Computed values

Crystal & Space group & Method & Volume [A^3/atom] \\
\hline
Sc$_{5}$CuSe$_{6}$S$_{2}$ & R3m, #160 & PET-MAD-S 1.6 (machine-learned potential) & 24 \\
ordered HfTe$_{0.5}$Se$_{0.5}$ & Pc, #7 & PBEsol & 21 \\
palladium gold tin antimonide (Pd$_{3}$AuSn$_{2}$Sb$_{6}$) & R$\bar{3}$, #148 & r2SCAN & 24 \\
intermetallic Sr$_{2}$Cu & I4/mcm, #140 & r2SCAN & 36 \\
intermetallic Y$_{3}$NiZn$_{2}$ & P2/m, #10 & HISS & 22 \\
beryllium cadmium telluride (BeCd$_{2}$Te$_{3}$) & Cmc2$_{1}$, #36 & PBEsol & 29 \\
lanthanum gallium oxide (La$_{3}$GaO) & C2/m, #12 & PBEsol & 27 \\
MgSnGeO$_{3}$ & Cm, #8 & r2SCAN & 16 \\